Computed values

PBEsol gives a (100) slab of Ni₅Sn intermetallic in No. 65 (5.5 Å thick film) a net spin moment of 0.23 Bohr magnetons per atom.
PBEsol gives RuCoNi intermetallic in No. 107 (remark: doubtful) a net spin moment of 0.35 Bohr magnetons per atom.
optB86b-vdW gives manganese rhenium cadmium germanide (Mn₃Re₃Cd₂Ge₄) in No. 65 a net spin moment of 0.72 Bohr magnetons per atom.
PBEsol gives the (010) surface of Mn2Rh3Si in Cmmm (6.3 Å film) a net spin moment of 1.39 Bohr magnetons per atom.
HLE17 gives RbCuMnTe2 in F222 a net spin moment of 1.00 Bohr magnetons per atom.
r²SCAN gives Pt₂Co₃NiCu₂Ru₈ in No. 107 (remark: doubtful: the cell isn't fully relaxed) a net spin moment of 0.65 Bohr magnetons per atom.
HISS gives a (112̄0) slab of cobalt copper oxide (CoCuO₃) in No. 148 (4.8 Å thick film) a net spin moment of 0.60 Bohr magnetons per atom.
SOGGA predicts that CoPd₃Ni₄ intermetallic in No. 139 has a net spin moment of 0.71 Bohr magnetons per atom.
r²SCAN gives CaMn₂Bi₂ intermetallic in No. 11 (remark: not the ground state) a net spin moment of 1.69 Bohr magnetons per atom.
r²SCAN gives a (110) slab of VRuIrGa intermetallic in No. 216 (8.5 Å thick film) a net spin moment of 0.07 Bohr magnetons per atom.
r²SCAN predicts that a (100) film of Ti2Pd2Ag (about 15 Å thick (on the ordered crystal's own axes), with Ni for the outermost Pd) has a net spin moment of 0.27 Bohr magnetons per atom.
SCAN+rVV10 predicts that RuCo6Zn in P4/mmm has a net spin moment of 1.47 Bohr magnetons per atom.
r²SCAN gives a (11-20) film of Co3Cu (about 7 Å thick ({110} on the underlying cubic axes), with Ag for the outermost Cu) a net spin moment of 1.39 Bohr magnetons per atom.
r²SCAN predicts that Ca3RuFe2O9 in P-3m1 has a net spin moment of 0.70 Bohr magnetons per atom.
LDA predicts that zirconium vanadium telluride (ZrVTe₄) in No. 10 has a net spin moment of 0.21 Bohr magnetons per atom.
vdW-DF2 gives a (110) slab of cesium manganese chloride (Cs₂MnCl₆) in No. 225 (14.3 Å thick film) a net spin moment of 0.33 Bohr magnetons per atom.
LDA gives tungsten hafnium titanium sulfide (WHfTiS₆) in No. 149 a net spin moment of 0.00 Bohr magnetons per atom.
PBEsol+SOC predicts that Ni₂Pd₂Cu intermetallic in No. 63 has a net spin moment of 0.35 Bohr magnetons per atom.
HSE06 predicts that Cr₂Rh₃Zn intermetallic in No. 123 has a net spin moment of 1.00 Bohr magnetons per atom.
AM05 gives MnFeAu₄Pd₃ intermetallic in No. 8 a net spin moment of 0.87 Bohr magnetons per atom.
r²SCAN gives Sr₂CuP₂O₈(001) surface in No. 12 (6.3 Å thick film) (remark: not the ground state) a net spin moment of 0.08 Bohr magnetons per atom.
rev-vdW-DF2 predicts that CrSb₃SeS₇ in No. 160 has a net spin moment of 0.13 Bohr magnetons per atom.
r²SCAN gives Ba₂UMnS₄O₂ in No. 139 a net spin moment of 0.50 Bohr magnetons per atom.
PBEsol+D3(BJ)-ATM predicts that the (100) surface of U2SbN2 in I4/mmm (7.6 Å film) has a net spin moment of 0.39 Bohr magnetons per atom.